{"formula": "low-density non-crystalline InGaZnO₄ (mass density 5.53 g/cm³)", "case": "Zn atom (neighbours O at 1.92, 1.99, 2.02 and 2.22 Å; nearest metal In at 2.95 Å), defect-free, quenched sample 2", "xc": "LAK ΔSCF on r²SCAN geometries", "remark": "not checked against measurements; a learned potential made the glass", "Zn 2p chemical shift in binding energy, referenced to the average of all Zn sites in the defect-free film [eV]": 0.01}